DFT results

At the PBEsol level, B solute at the Σ7(0001) twist GB in hcp Ru (0.75 solute atoms per nm²) (remark: the same calculation in r2SCAN missed its lab check) shows a lowest segregation energy E_seg,min with respect to the most stable solute site in bulk Ru (negative if bound) of -1.35 eV.